Computed values

## S impurity at the Σ9 (221)[1-10] symmetric tilt grain boundary in face-centered cubic Cu, substituting on the most compressed Cu site, one solute atom per 0.77 nm²
r2SCAN results
remark: this method missed its lab check
segregation energy relative to a substitutional site in bulk Cu (negative = favorable segregation): 0.08 eV